Calculations on a parallel bilayer of MoSi2N4 sliding from AbBcBbA BcCaCcB to AbBcBbA CaAbAaC stacking (site letters run upward through the stack, cations lowercase and anions uppercase) with DFT-LDA (remark: not checked against measurements) yield a 2D elastic stiffness constant C11 of the monolayer of 560.1 N/m and a 2D elastic stiffness constant C12 of the monolayer of 168.8 N/m.
Calculations on H_i in amorphous InGaZnO4 generated with a cooling rate of 3 K/ps (number of atoms: 168, sample index: 2) with r2SCAN + transition-state theory (remark: a learned potential made the glass; not checked against measurements) yield a proton-to-deuteron diffusion coefficient ratio at 100 °C of 2.6, a proton-to-deuteron diffusion coefficient ratio at 200 °C of 1.9, a proton-to-deuteron diffusion coefficient ratio at 300 °C of 1.7 and a proton-to-deuteron diffusion coefficient ratio at 400 °C of 1.5.
Calculations on the reaction O-H* + O-ZnMe* → (O)2Zn* + CH4 (later ligand exchange; following O-H* + ZnMe2 → O-ZnMe* + CH4; the grafted Zn is bonded to one O of the surface) on amorphous SiO2 with 4.1 OH per nm² (1.45 nm² cell) with rev-vdW-DF2//r2SCAN+rVV10 (remark: not checked against measurements; one patch of a glass that a learned potential made) yield a reaction energy to the separated products at the best site found of 0.17 eV.
Calculations on the aqueous conversion of [Sn(H2O)5]²⁺ (roughly square pyramidal, singlet) to [Sn(H2O)4]²⁺ (seesaw, singlet) (liquid water as the balancing species) with PBE0-D3(BJ)/SMD//B3LYP-D4 with no outer waters (remark: not checked against measurements) yield a ΔG⦵ at 25 °C of 4.0 kJ mol⁻¹.
With GGA-PBEsol, we obtain for P42/nmc tetragonal ZrO2, Ba on 6.25% of cation sites, compensating O vacancies on 3.12% of O sites (in-plane cell vectors of the polar phase's (111) plane scaled by -2% biaxial strain, own orientation of lowest energy, one special quasi-random Zr30Ba2O62 cell) (remark: not checked against measurements; the tetragonal cell is distorted, and is tetragonal only on average) a mean optical dielectric constant of 5.44.
With RPBE, we obtain for Mo_Co at an edge ⟨a⟩ dislocation with a prismatic glide plane in cobalt [No. 194] (Burgers vector b = 1/3⟨11-20⟩, dislocation line ∥ [0001], glide plane (1-100), defect spacing along the line 8.2 Å) (remark: the same calculation in r2SCAN missed its lab check in other metals) an Eb to the dislocation, positive if attractive of 0.45 eV.
With optB88-vdW//rev-vdW-DF2, we obtain for the reaction HCO* → CH* + O* on Si-terminated PtSi(011) (axes b < a < c) (remark: the same calculation in rev-vdW-DF2 missed its lab check) an activation energy from the adsorbed reactant of 1.20 eV.
With ωB97M-V/SMD//B3LYP-D4 with no outer waters, we obtain for the formation of the neutral complex [Cu(C3H5NO2S)(H2O)3] from [Cu(H2O)6]²⁺ and C3H5NO2S²⁻ with release of 3 H2O in aqueous solution (ligand, in any protonation state: L-cysteinate) (remark: this method missed its lab check; the method's mean absolute error on like measurements is 8.1 log units) a lg K for complex formation at 25 °C of 33.7 and a ΔG°_rxn(25 °C) of -192.4 kJ mol⁻¹.
Calculations on a surface O atom (bonded to 2 La, and to Hf of the adsorbate; 0.2 Å below the adsorbate-free surface's top heavy atom; one of 2 alike) beside the adsorbed product of the step O-H* + O-Hf(NEtMe)3* → (O)2Hf(NEtMe)2* + HNEtMe (earlier: Hf(NEtMe)4 binds at O-H and loses NEtMe as HNEtMe) on hydroxylated hexagonal La2O3(0001), with 10.0 OH per nm² (coverage 0.83 per nm²) with HSE06 ΔSCF on r2SCAN+rVV10 geometries (remark: its lab check passed, but had no case like this; one of several forms of this termination; the surface is metastable, as it has a lower form; the substrate's O line converged slowly; the product may have lower forms; a little less sure, as it converged slowly) yield an O 1s chemical shift referenced to the substrate's own O 1s line of 0.47 eV.
With r2SCAN+rVV10, we obtain for an individual Cu ad-atom on Cu(111) whose topmost layer has one in four atoms replaced by Ta (remark: the added element's arrangement is assumed) a nearest Cu neighbor distance in the transition-state geometry of the most favorable hop of 2.31 Å, a vertical distance above the clean surface's outermost atom at the saddle of the minimum-barrier hop of 1.88 Å, a Bader charge at the saddle point of the lowest-barrier hop of -0.14 e and a Hirshfeld spin moment (absolute value) of the diffusing adatom at the top of the lowest hopping barrier of 0.00 μB.
With transition-state theory on rev-vdW-DF2//r2SCAN+rVV10, we obtain for the reaction Ru(EtCp)2 → C14H17Ru* + H* (by C-H scission; Ru(EtCp)2 = bis(ethylcyclopentadienyl)ruthenium) at a full inhibitor layer of acetylacetone (enol) (bound by Hacac → C5H7O2* + ½ H2; 3.3 per nm²) on bare Mo(110) (1.54 nm² cell, gas at 10 Pa) (remark: not checked against measurements; assumes that the H is carried off; with estimated vibrations) a log10 of the net rate per site in s⁻¹ at 150 °C, ignoring competing reactions of -23.9, a log10 of the net rate per site in s⁻¹ at 250 °C, ignoring competing reactions of -19.6 and a log10 of the net rate per site in s⁻¹ at 350 °C, ignoring competing reactions of -16.7.
Calculations on the band of the N-H stretch of NH bonded to two Si (the higher in wavenumber of 2 such; one mode per cell) at the reacting site after the step N-H* + Hf(OMe)4 → N-Hf(OMe)3* + MeOH on β-phase Si3N4 (0001) surface with areal densities of 6.0 NH2/nm² and 6.0 NH/nm² (lateral cell size 1.5 nm²) with GGA-PBEsol (remark: such values missed their lab check in r2SCAN+rVV10; the product may have lower forms) yield a harmonic vibrational frequency of 3390 cm-1.
Calculations on RuH(PF2)* → Ru(PF2)* + H* on Ru(0001) with optB88-vdW//rev-vdW-DF2 (remark: this method puts whole depositions too far uphill) yield a reaction energy with each species adsorbed separately of 0.06 eV.
Calculations on gaseous GeOBr (name: bromooxogermanium) with ωB97M-V//ωB97X-D3(BJ) (remark: spin-contaminated) yield a ΔE_relax (cation, neutral geometry → rearranged cation geometry) of -1.51 eV.
Calculations on the reaction C2H2* → 2 CH* on Mo/N-terminated β-Mo2N(001) with harmonic transition-state theory on optB88-vdW//rev-vdW-DF2 (remark: the same calculation in rev-vdW-DF2 missed its lab check on barriers) yield a 200 °C forward rate constant, log10(k/s⁻¹) of -3.3, a 300 °C forward rate constant, log10(k/s⁻¹) of -0.4, a 400 °C forward rate constant, log10(k/s⁻¹) of 1.6, a log10(k_rev/s⁻¹) at 300 °C, per site at unit coverages of -9.6 and a log10 of the reactive sticking coefficient at 300 °C of 0.0.
Calculations on the reaction NH2* + O* → NH* + OH* on the Ni/Si-terminated NiSi(111) surface with rev-vdW-DF2 (remark: this method missed its lab check; no saddle was found on the path) yield an Ea along the proposed path (from separately adsorbed reactants) of 0.61 eV.
Calculations on rutile TiO2 with 2 Y for Ti and 1 O vacancy in 8 formula units (lowest arrangement found, (101) film clamped to the lattice of SnO2, space group P1) with r2SCAN+rVV10 (remark: not checked against measurements) yield an avg. bond distance for Ti of 1.907 Å, a min. Ti bond length of 1.760 Å, a Ti-site ECoN of 4.9, a largest titanium shift from the ideal position of 0.46 Å, an avg. bond distance for Y of 2.242 Å and a min. Y bond length of 2.202 Å.
With r2SCAN+rVV10, we obtain for Ru_5/ZnO(10-10) (wurtzite, bare surface) (lowest-lying isomer found, unreacted with the support) (remark: this method missed its lab check) a ΔE per atom relative to bulk metal of 2.51 eV and a cluster binding energy per atom with respect to atoms in vacuum (> 0 if bound) of 4.16 eV.
With rev-vdW-DF2, we obtain for solid C12H28GeO4 (SMILES CC(C)[O][Ge]([O]C(C)C)([O]C(C)C)[O]C(C)C) (molecular solid crystallizing in I41/a, primitive cell containing 2 formula units) (remark: this method missed its lab check on differences between like compounds; probably too high, as the crystal has no thermal expansion or disorder) a sublimation entropy ΔS_sub at 298 K and 1 bar of 259 J/(mol K).
With scalar-relativistic ωB97M-V, we obtain for an isolated pair of neutral Na and Mo atoms (lowest electronic state found, head-on collision, by centre-of-mass energy) (remark: not checked against measurements) a closest-approach distance at 1000 eV of 0.4889 Å and a closest-approach distance at 3000 eV of 0.3199 Å.
Calculations on chemical (antisite) disorder in titanium trialuminide [No. 139] (DO22 structure, LRO = 0.50, vs. 1 when fully ordered and 0 for random site occupancy) with GGA-PBEsol (remark: a cell changed shape, which a film might not allow) yield a g(EF), electronic density of states per atom at the Fermi level of 0.57 states/(eV atom) and an E − E_perfect per atom of 0.164 eV/atom.
Calculations on F on O's site next to Ga on Hf's site in HfZrO4 [Pc] (polar orthorhombic phase, Hf and Zr in alternate (001) planes, charge 0, on the O site with 2 Hf at 2.04 to 2.13 Å and 1 Zr at 2.17 Å) with r²SCAN (remark: such values missed their lab check, which had only other elements; the frozen core may make Hf's shifts 10 to 20% too large) yield an initial-state ΔBE(Hf 4f) vs. defect-free crystal (single atom at r = 2.9 Å from defect center) of 0.22 eV and an initial-state ΔBE(Hf 4f) vs. defect-free crystal (single atom at r = 4.6 Å from defect center) of -0.22 eV.
Calculations on the reaction Ge2H6(g) → GeH3* + GeH3* (dissociative adsorption; the two halves go to facing atoms of two dimer rows) at whichever two nearby dimer atoms give the lowest path (bare Si and bare Si) on clean Si(001)-2×1 (2.36 nm² cell) with HSE06-D3(BJ)//r2SCAN+rVV10 (remark: not checked against measurements; a state with two lone dangling bonds may have a lower, spin-polarized form) yield a reaction energy relative to the separated reactants of -2.37 eV.
With ωB97X-D3(BJ), we obtain for gaseous V(O)H2⁻ (triplet, anion of: dihydridooxovanadium) a V Hirshfeld charge of 0.02 e, an O Hirshfeld charge of -0.50 e, a Hirshfeld partial charge on each hydrogen atom of -0.26 e, a Hirshfeld spin population on the V atom of 2.08, a Hirshfeld spin population on the O atom of -0.09 and an unpaired spin population on each hydrogen from Hirshfeld analysis of 0.00.
Calculations on the reaction Ru(EtCp)2 → Ru(EtCp)* + EtCp* (Ru(EtCp)2 = bis(ethylcyclopentadienyl)ruthenium) at a full inhibitor layer of acetic acid (bound by AcOH → C2H3O2* + ½ H2; 7.4 per nm²) on bare tungsten(110) (lateral cell area: 1.48 nm²) with optB88-vdW//r2SCAN+rVV10 (remark: not checked against measurements; a surface atom is drawn up, over an unknown barrier; from a constrained structure, not a true saddle; its electronic state is in doubt; the inhibitors move aside, over an unknown barrier) yield a TS energy relative to separated reactants of 9.32 eV, an ETS − EIS, with the adsorbed state as initial state (IS) of 10.05 eV and a transition-state destabilization by the inhibitor (positive if raised), inhibited minus uninhibited surface at their respective best sites of 12.08 eV.
Calculations on a Cl atom (bonded to Al of the surface; Cl-surface Al 2.12 Å) of the adsorbed product of the step HfCl3* → HfCl2* + Cl* (earlier: HfCl4 dissociates at its bond to Cl) on bare α-Al2O3(0001) (coverage 0.73 per nm²) with HSE06 ΔSCF on r2SCAN+rVV10 geometries (remark: not checked against measurements; the product may have lower forms) yield a Cl 2p3/2 CLS vs. Hf-bonded Cl in gas-phase HfCl4 of -3.38 eV.
Calculations on the wet chemical oxidation of the Si-Si bond of Si(OH)2F-SiH3 (Si cluster model) with aqueous H2O2 (3 additional explicit water molecules, 1 M etchant, stepwise oxidation) with B3LYP-D4/C-PCM (remark: this method missed its lab check) yield a Gibbs free energy at 25 °C of the upper point relative to the lower point (points taken from the ωB97M-V barrier) of 66.9 kJ mol⁻¹.
With HSE06-D3(BJ)//r2SCAN+rVV10, we obtain for bis(ethylcyclopentadienyl)ruthenium adsorbed on a full inhibitor layer of bis(dimethylamino)dimethylsilane (bound by SiMe2(NMe2)2 + H* → SiC4H12N* + C2H7N; 1.7 per nm²) on a-HfO2 slab with 6.7 surface OH per nm² (lateral cell area: 1.19 nm²) (remark: not checked against measurements; one patch of a glass that a learned potential made) a molecular adsorption energy (negative if bound) of -0.90 eV.
With HSE, we obtain for a water interstitial (H2O or 2 OH) in amorphous In-Ga-Zn oxide of atomic ratio In:Ga:Zn = 2:3:1 (mean over sites next to voids) (remark: a learned potential made the glass; not checked against measurements, and a related check on crystals missed) an energy of two hydroxyls relative to the intact molecule of -0.59 eV.
Calculations on a free-standing (100) slab of polar orthorhombic (Pca21) ZrO2 with 6 cation layers (polarization along c, NH3 adsorbed on both sides, 2 per side per 26 Å² surface cell) with r2SCAN+rVV10 (remark: not checked against measurements; sensitive to the arrangement of H) yield a magnitude of the vacuum-level offset between the two faces of 0.00 eV and an IP − IP_bare (each from the bulk valence band edge and averaged over both faces) of -3.47 eV.
Calculations on a Ga atom (bonded to 4 O; 3.69 Å from the defect) at an O vacancy holding one H (charge +1; as H on metal; the missing O was bonded to 1 In, 1 Ga and 2 Zn; nearest metals Ga at 1.9 Å, Zn at 2.0 Å, In at 2.5 Å, Zn at 2.6 Å and Zn at 3.3 Å) in amorphous phase of In-Ga-Zn-O with 1:1:4 cation stoichiometry with r²SCAN (remark: not checked against measurements; a learned potential made the glass; without the cell's charged background, about 0.2 eV higher per unit of positive charge; with the core hole its sign may differ) yield a ΔEB(Ga 1s, initial state) with respect to the pristine-film Ga average of 0.52 eV and an initial-state gallium 1s core-electron binding energy minus that of the same atom without the defect of 0.06 eV.
With r²SCAN, we obtain for an In atom (bonded to 5 O; 3.95 Å from the defect) at an O vacancy (charge +2; the missing O was bonded to 1 In, 1 Ga and 1 Zn; nearest metals Zn at 2.2 Å, In at 2.2 Å, Ga at 2.3 Å, Zn at 3.3 Å and In at 3.4 Å) in amorphous phase of In-Ga-Zn-O with 4:2:3 cation stoichiometry (remark: such values missed their lab check, which had only other elements; a learned potential made the glass) a ¹¹⁵In quadrupolar coupling constant C_Q of -198 MHz and a ηQ of 0.55.